compound  symmetry  system  method  remark  surface energy per unit area [J/m^2]
(11-23) Ag2TaSbO6 surface  #148  -  r2SCAN+rVV10  may be polar  1.47
(001) CaDySi surface  #62  -  r2SCAN  -  0.84
(112) ThPtGe2Si surface  #107  -  r2SCAN+rVV10  -  1.03
(001) CsBaNi4As4 surface  #123  another termination, nonmagnetic calculation  PBE  -  0.45
cubic ReO3  Pm-3m  (111) surface  r2SCAN  -  0.87
(100) Rh3Te2 surface  #63  -  r2SCAN  -  0.83
AcGaSi  P213  (111) surface  r2SCAN  -  0.94
Pb2BiTe4  R-3m  (0001) surface  r2SCAN  -  0.10
YBeGe  P63/mmc  (10-11) surface  r2SCAN+rVV10  -  1.81
Rb2Pd2Pt  P-3m1  (0001) surface  r2SCAN  -  0.08
(001) SrRu2Si2 surface  #139  -  r2SCAN  -  1.11
(010) AgCd4Te5 surface  #44  -  PBE  -  0.19